Calculated properties

According to BEEF-vdW, HfTiZr2O2 in Pm has a V/N of 15 Å^3/atom.
At the DFT (PBEsol) level, SrCaCu2P2 in P-3m1 shows an elastic stiffness c33 of 99.94 GPa, an elastic stiffness c44 of 45.96 GPa, a Poisson's ratio (Voigt–Reuss–Hill average) of 0.224, a speed of sound (longitudinal, polycrystalline) of 5.649 km/s, an aggregate shear-wave velocity VS of 3.371 km/s and a θD from the mean sound velocity of 416.9 K.
According to evGW@r²SCAN, Ga_Al (site 2 of 3) in InAl3B2As6 in No. 1 (1 out of 6) has a calculated largest gap near EF of 0.552 eV and a calculated E_LUMO − E_HOMO of 0.552 eV.
At the DFT (PBEsol) level, NbPt2 in No. 71 shows a DOS within ~0.4 eV of EF of 0.548 states/eV per atom.
According to HISS, GaB4As5 in No. 44 (remark: doubtful) has an electron effective mass of 0.30 m_0.
At the SevenNet-0 (machine-learned potential) level, Lu_Hf in Hf2Si in No. 140 (1 out of 16) shows a substitution energy E_sub of 0.5 eV.
At the HISS level, the (100) surface of Ti4CuBi2 in I4/mcm (10.5 Å film) shows a calculated bandgap energy of 0.0 eV.
According to PBEsol+DMFT, Rb2MnHgCl6 in No. 148 (remark: not the ground state) has a largest long-lived d-shell local moment in the paramagnetic state of 4.841 μB and a max. d-shell μ_inst of 4.858 μB.